Within rev-vdW-DF2, the SiF4 adsorbate on Ir(100) (remark: this method missed its lab check) is found to have an Ead (negative = bound) of -0.21 eV and a formation energy taking HF(g), SiH4(g) and H2(g) as reference states of -5.36 eV.
Si-precovered Mo(110) (10.7 Si per nm²) with adsorbed MoI4 (A = 1.12 nm²) was studied in RPBE//rev-vdW-DF2 (remark: the same calculation in rev-vdW-DF2 missed its lab check on clean surfaces; an adsorbed state may be short-lived), where its Ead (negative = bound) equals -1.28 eV.
Within r2SCAN+rVV10, RuCp2 adsorbed on bare tetragonal SrTiO3(001), TiO2-ended (molecular adsorption, coverage 0.83 nm⁻²) (remark: not checked against measurements; the real surface's reconstruction is left out) is found to have an energy of adsorption, negative when adsorption is favorable of -0.92 eV.
Within r2SCAN+rVV10//rev-vdW-DF2, Ru(PhEt)(chd) adsorbed on Ru(10-15) precovered with 5.9 NH per nm² (1.69 nm² cell, PhEt: ethylbenzene, chd: 1,3-cyclohexadiene) (remark: the same calculation in rev-vdW-DF2 missed its lab check on clean surfaces; a bond is so stretched that an adsorbate may be little more than its pieces; the layer rearranges into a higher form than its reference, and a lower one may exist; an adsorbate's ring lies on the surface, and has nearly left its metal; it may split as it lands; the search may have missed a lower arrangement of the layer) is found to have an Ead (negative = bound) of -3.41 eV.